DFT results

Task: estimate the transition-state theory on HSE06-D3(BJ)//r2SCAN+rVV10 result for the reaction Zn(CH3)2(g) + H* → ZnCH3* + CH4(g) (exchange with a surface group; the molecule's C atom bonds to the surface group's H atom, and the rest of the molecule stays on the surface) at a surface P atom on GaP(001)-(2×2), H-covered (one hydrogen bonded to each dimer, in-plane cell area 1.18 nm²) (remark: not checked against measurements).
Answer: decadic logarithm of the rate per available site in 1/s, from the gas phase over the barrier, at 1 Torr and 400 °C -1.1, decadic logarithm of the rate per available site in 1/s, from the gas phase over the barrier, at 1 Torr and 550 °C -0.5, decadic logarithm of the rate per available site in 1/s, from the gas phase over the barrier, at 1 Torr and 700 °C -0.1, base-10 logarithm of the rate constant (s⁻¹) at 400 °C, with the adsorbed state as the initial state 5.5, base-10 logarithm of the rate constant (s⁻¹) at 550 °C, with the adsorbed state as the initial state 6.8 and base-10 logarithm of the rate constant (s⁻¹) at 700 °C, with the adsorbed state as the initial state 7.6

Q: What does transition-state theory on HSE06-D3(BJ)//r2SCAN+rVV10 give for the reaction Si3H8(g) → Si2H5* + SiH3* (dissociative adsorption) at two neighbouring rebonded atoms at a step's foot (bare Si and bare Si) on otherwise H-covered Si(001)-2×1 with rebonded SB steps (4.73 nm² cell) (remark: r2SCAN+rVV10 missed its lab check on barriers; a barrierless path may exist)?
A: The decadic logarithm of the rate per available site in 1/s, from the gas phase over the barrier, at 1 Torr and 600 °C is 4.2, the decadic logarithm of the rate per available site in 1/s, from the gas phase over the barrier, at 1 Torr and 800 °C is 3.7, the decadic logarithm of the rate per available site in 1/s, from the gas phase over the barrier, at 1 Torr and 1000 °C is 3.3, the base-10 logarithm of the rate constant (s⁻¹) at 400 °C, with the adsorbed state as the initial state is 10.7, the base-10 logarithm of the rate constant (s⁻¹) at 600 °C, with the adsorbed state as the initial state is 11.0 and the base-10 logarithm of the rate constant (s⁻¹) at 800 °C, with the adsorbed state as the initial state is 11.2.

Q: What does transition-state theory on rev-vdW-DF2//r2SCAN+rVV10 give for the etch step (*N)SiF3 + H2O(g) → *NH + SiF3(OH)(g) (H2O breaking the last Si-N back bond; once the site has reacted with 2 HF; the site also has a dative bond to *NH2) on amorphous Si3N4 with 4.3 NH2 and 4.3 NH per nm² (at the Si that starts bonded to F at 1.61, F at 1.61, F at 1.63, N at 1.73 and N at 2.15 Å, whose 1.73 Å bond breaks, 1.16 nm² cell) (remark: r2SCAN+rVV10 missed its lab check on barriers; its edge-sharing tetrahedra may be unusually reactive; one patch of a glass that a learned potential made; one site of one small amorphous model; the surface is metastable, as it has a lower form)?
A: The log base 10 of the number of barrier crossings per second per open site from the gas at 25 °C and 1 Torr is -10.8, the log base 10 of the number of barrier crossings per second per open site from the gas at 250 °C and 1 Torr is -5.7, the log base 10 of the number of barrier crossings per second per open site from the gas at 600 °C and 1 Torr is -2.8, the log10 of the forward rate constant (s⁻¹) at 25 °C, starting from the adsorbed reactant is -6.9, the log10 of the forward rate constant (s⁻¹) at 250 °C, starting from the adsorbed reactant is 0.7 and the log10 of the forward rate constant (s⁻¹) at 600 °C, starting from the adsorbed reactant is 4.7.

Q: What does transition-state theory on RPBE//r2SCAN+rVV10 give for the reaction Si2H6(g) → Si2H5* + H* (dissociative adsorption) at the two atoms of one dimer (bare Ge and bare Ge) on clean Ge₀.₈₇₅Sn₀.₁₂₅(001)-(2×1) at the in-plane lattice constant of Ge (−1.9% strain) (2.56 nm² surface cell) (remark: r2SCAN+rVV10 missed its lab check on barriers; one random arrangement of the alloy)?
A: The decadic logarithm of the rate per available site in 1/s, from the gas phase over the barrier, at 1 Torr and 300 °C is -5.5, the decadic logarithm of the rate per available site in 1/s, from the gas phase over the barrier, at 1 Torr and 400 °C is -4.4 and the decadic logarithm of the rate per available site in 1/s, from the gas phase over the barrier, at 1 Torr and 500 °C is -3.6.